Crystal, Space group, Functional, Result, lab value
LaAmCl4, #15, r2SCAN+rVV10, hole effective mass along the c axis 0.094 m0; hole effective mass perpendicular to the bc plane 5.6 m0, -
potassium hexafluorobismuthate (KBiF6), #132, r²SCAN, hole eff. mass (ab plane) 26 m0; hole effective mass along the c axis 8.4 m0, -
TlTmS2, #166, r2SCAN+rVV10, hole eff. mass (ab plane) 0.66 m0; hole effective mass along the c axis 0.19 m0, -
NaLiVBr6, C2, r2SCAN+U+rVV10, hole effective mass along the c axis 1.5 m0; b-axis hole effective mass 1.9 m0; hole effective mass perpendicular to the bc plane 3.2 m0, -
TiV2Cl6, #12, r2SCAN+U+rVV10, b-axis hole effective mass 6.8 m0, -
KNb13O33, #12, r²SCAN, b-axis hole effective mass 2.6 m0, -
Ba3PrRhO6, R-3c, r²SCAN, hole eff. mass (ab plane) 6.7 m0; hole effective mass along the c axis 4.2 m0, -
CsCo2PdCl8, #148, r2SCAN+U+rVV10, hole eff. mass (ab plane) 2.9 m0; hole effective mass along the c axis 3.0 m0, -
CaCuF5, #15, r²SCAN, hole effective mass perpendicular to the bc plane 1.2 m0; hole effective mass along the c axis 21 m0; b-axis hole effective mass 27 m0, -
Rb2SnSbH, #11, r2SCAN+rVV10, m* of holes at 4° from the c-axis 0.27 m0; b-axis hole effective mass 1.1 m0; hole effective mass at 4° from the normal to the bc plane 1.6 m0, -
Na6ZnSi2, #12, r²SCAN, b-axis hole effective mass 0.25 m0; hole effective mass mh* at 3° to the [101] axis 0.91 m0; hole effective mass mh* at 2° to the [10−1] axis 7.4 m0, -
MgMnPa2O8, #5, r²SCAN, hole eff. mass (15° from ab-plane normal) 3.3 m0; hole effective mass at 15° from the a axis 5.0 m0; b-axis hole effective mass 6.7 m0, -
Ba4CaZr5O15, #65, r²SCAN, hole effective mass along the c axis 1.6 m0; hole effective mass along [100] 3.7 m0; b-axis hole effective mass 4.4 m0, -
CsCuZnSe2, #67, r2SCAN+rVV10, hole effective mass along [100] 1.1 m0; b-axis hole effective mass 1.5 m0; hole effective mass along the c axis 5.3 m0, -
K5TlF6, C2/m, r²SCAN, hole effective mass mh* at 3° to the [10−1] axis 5.5 m0; b-axis hole effective mass 14 m0; hole effective mass mh* at 3° to the [101] axis 16 m0, -
silver selenide (Ag2Se), #129, r2SCAN+rVV10, hole eff. mass (ab plane) 0.38 m0; hole effective mass along the c axis 0.51 m0, Ag2Se (P212121): hole mass 0.54 m_e
Li3Nd2PmSe6, #12, r²SCAN, out-of-plane hole effective mass (⊥ ab) 0.34 m0; hole effective mass along [100] 1.9 m0; b-axis hole effective mass 1.9 m0, -
CsNa2WBr8, #2, r2SCAN+U+rVV10, hole mass mh at 9° off the b-axis 1.3 m0; hole effective mass mh* at 20° to the [10−1] axis 10 m0; hole effective mass mh* at 21° to the [101] axis 31 m0, -
Sr3Cr2O8, #2, r2SCAN+U, hole effective mass mh* at 16° to the [10−1] axis 4.0 m0; hole effective mass mh* at 27° to the [101] axis 4.7 m0; hole mass mh at 2° off the b-axis 21 m0, -
C16H10N4, #2, r2SCAN+rVV10, hole effective mass at 6° from the a axis 1.6 m0; hole mass mh at 9° off the b-axis 13 m0; hole eff. mass (5° from ab-plane normal) 33 m0, -
Ra2Cu2PuSe5, #12, r2SCAN+rVV10, b-axis hole effective mass 1.4 m0; m* of holes at 12° from the c-axis 1.4 m0; hole effective mass at 12° from the normal to the bc plane 6.1 m0, -
AuGaI3Br, P1, r2SCAN+rVV10, m* of holes at 4° from the c-axis 0.45 m0; hole effective mass mh* at 10° to the [1−10] axis 4.9 m0; hole effective mass mh* at 20° to the [111] axis 8.5 m0, -
BaCuSbTe3, #11, r2SCAN+rVV10, b-axis hole effective mass 0.31 m0; hole effective mass along [100] 18 m0; out-of-plane hole effective mass (⊥ ab) 24 m0, -
AgBiMoO5, #15, r²SCAN, hole effective mass along the c axis 0.16 m0; hole effective mass perpendicular to the bc plane 12 m0; b-axis hole effective mass 36 m0, -